Calculated properties

With ωB97M-V//PBE0-D3(BJ), we obtain for the gas-phase reaction Mo(CO)5(PH3) → Mo(CO)5 + PH3 (remark: this method missed its lab check) a Δ_rG (500 K, 1 bar) of 63 kJ/mol and a Δ_rG (700 K, 1 bar) of 33 kJ/mol.